DFT-r2SCAN gives Ti$_4$Nb$_3$Sn intermetallic [P4/mmm] a real dielectric function ε$_1$(633 nm) of -4.0 and an Im(ε) at 633 nm of 20. DFT-r2SCAN predicts that Zr2Ir3Al9 [Cmcm] has a real dielectric function ε$_1$(633 nm) of 12 and an Im(ε) at 633 nm of 28.